r2SCAN meta-GGA gives RuB [P63/mmc, #194] (remark: without LO-TO splitting) a highest-frequency Γ mode without LO–TO splitting of 747 cm^-1.
rVV10 predicts that ZrWS2Te2 [P3m1] (remark: without LO-TO splitting) has a highest-frequency Γ mode without LO–TO splitting of 351 cm^-1.
DFT (PBEsol) gives TiSi2C3 [I-4m2, #119] (remark: without LO-TO splitting) a highest-frequency Γ mode without LO–TO splitting of 823 cm^-1.
HSE06 hybrid DFT gives Ba [Cmcm, #63] (remark: without LO-TO splitting) a highest-frequency Γ mode without LO–TO splitting of 73 cm^-1.
DFT (PBEsol) predicts that SrKAs [F-43m, #216] (remark: without LO-TO splitting) has a highest-frequency Γ mode without LO–TO splitting of 148 cm^-1.
SevenNet-l3i5 (machine-learned potential) predicts that CuNi3Fe2 [P4/mmm, #123] (remark: without LO-TO splitting) has a highest-frequency Γ mode without LO–TO splitting of 332 cm^-1.
r2SCAN meta-GGA gives In3MgBa2 [Cm, #8] (at a pressure of 2 GPa) (remark: without LO-TO splitting) a highest-frequency Γ mode without LO–TO splitting of 228 cm^-1.
DFT (PBEsol) predicts that LiNbO3-type ZnGeO3 [R3c, #161] (under uniaxial strain of +2% in the [11-20] direction) (remark: without LO-TO splitting) has a highest-frequency Γ mode without LO–TO splitting of 704 cm^-1.
DFT-LDA predicts that InPtMg [F-43m, #216] (remark: without LO-TO splitting) has a highest-frequency Γ mode without LO–TO splitting of 239 cm^-1.
SevenNet-l3i5 (machine-learned potential) predicts that In5CuY [P4/mmm, #123] (remark: without LO-TO splitting) has a highest-frequency Γ mode without LO–TO splitting of 112 cm^-1.
DFT (PBEsol) predicts that Sn3Pb3Se2Te4 [C2/m, #12] (-1.5% isotropic strain within the (010) plane) (remark: doubtful: differences from other cells or methods may come from unequal k-meshes, smearings or other settings; without LO-TO splitting) has a highest-frequency Γ mode without LO–TO splitting of 126 cm^-1.
DFT (PBEsol) gives Al6P5As [P-4m2, #115] (under uniaxial strain of +1.6% in the [001] direction) (remark: without LO-TO splitting) a highest-frequency Γ mode without LO–TO splitting of 473 cm^-1.
r2SCAN meta-GGA predicts that HgAg2SiSe4 [Pmn21, #31] (in the unit cell of Ag2HgSiS4) (remark: without LO-TO splitting) has a highest-frequency Γ mode without LO–TO splitting of 474 cm^-1.
r2SCAN meta-GGA gives La2AsTe [P4/mmm, #123] (in the unit cell of La2AsSe) (remark: without LO-TO splitting) a highest-frequency Γ mode without LO–TO splitting of 204 cm^-1.
r2SCAN meta-GGA gives ordered In0.4Al0.6As [R3m, #160] (remark: without LO-TO splitting) a highest-frequency Γ mode without LO–TO splitting of 380 cm^-1.
SOGGA predicts that In2RuFeSc2 [Amm2, #38] (under uniaxial strain of +2.4% in the [100] direction) (remark: without LO-TO splitting) has a highest-frequency Γ mode without LO–TO splitting of 284 cm^-1.
HSE06 hybrid DFT predicts that α-Co [P63/mmc, #194] (+3% [1-100]/[0001] shear strain) (remark: doubtful: it relaxed to a cell whose proportions differ from the given one's by over 8%; without LO-TO splitting) has a highest-frequency Γ mode without LO–TO splitting of 22 cm^-1.
HSE06 hybrid DFT gives Mo2CuGa [Pmmm] (on the lattice of V2CuGa) (remark: without LO-TO splitting) a highest-frequency Γ mode without LO–TO splitting of 322 cm^-1.
WC predicts that SnNi [P63/mmc, #194] (remark: without LO-TO splitting) has a highest-frequency Γ mode without LO–TO splitting of 256 cm^-1.
r2SCAN+rVV10 predicts that WF3 [C2/m] (+2.4% biaxial strain in the (001) plane, other dimensions held) (remark: without LO-TO splitting) has a highest-frequency Γ mode without LO–TO splitting of 587 cm^-1.
PET-OMat-S (machine-learned potential) gives CSi3 [P-6m2, #187] (+1.5% isotropic strain within the (0001) plane) (remark: without LO-TO splitting) a highest-frequency Γ mode without LO–TO splitting of 755 cm^-1.
SOGGA gives hexagonal HfB2 (under uniaxial strain of +1% in the [1-100] direction) (remark: without LO-TO splitting) a highest-frequency Γ mode without LO–TO splitting of 830 cm^-1.
r2SCAN meta-GGA predicts that Zn3Pt2Sc [P6/mmm, #191] (+1% isotropic strain within the (0001) plane) (remark: without LO-TO splitting) has a highest-frequency Γ mode without LO–TO splitting of 281 cm^-1.
PET-MAD-S 1.6 (machine-learned potential) predicts that In4ZnAs4Se [R3m, #160] (remark: without LO-TO splitting) has a highest-frequency Γ mode without LO–TO splitting of 252 cm^-1.
BEEF-vdW predicts that TiAgAu [I4mm] (remark: without LO-TO splitting) has a highest-frequency Γ mode without LO–TO splitting of 206 cm^-1.
r2SCAN meta-GGA predicts that AlZn2PdY [Imm2, #44] (remark: without LO-TO splitting) has a highest-frequency Γ mode without LO–TO splitting of 277 cm^-1.
r2SCAN+D3(BJ)-ATM gives K2RbFrOBr2 [I4mm, #107] (in the unit cell of FrRbK2OI2) (remark: without LO-TO splitting) a highest-frequency Γ mode without LO–TO splitting of 275 cm^-1.
DFT (PBEsol) predicts that Cd3Zn3S2Te4 [P3m1] (+3.38% shear strain between [1-100] and [0001]) (remark: without LO-TO splitting) has a highest-frequency Γ mode without LO–TO splitting of 307 cm^-1.
GFN1-xTB (tight binding) gives Zr3WSSe7 [Pm] (remark: doubtful: it relaxed to a cell whose proportions differ from the given one's by over 8%; without LO-TO splitting) a highest-frequency Γ mode without LO–TO splitting of 314 cm^-1.
r2SCAN meta-GGA gives Al3InSb2As2 [P3m1, #156] (remark: without LO-TO splitting) a highest-frequency Γ mode without LO–TO splitting of 352 cm^-1.
DFT (PBEsol) predicts that SnCo2Mn [Fm-3m, #225] (+3.38% [110]/[001] shear strain) (remark: without LO-TO splitting) has a highest-frequency Γ mode without LO–TO splitting of 265 cm^-1.
DFT (PBEsol) gives Ga3AlN3Sb [Cm, #8] (remark: without LO-TO splitting) a highest-frequency Γ mode without LO–TO splitting of 860 cm^-1.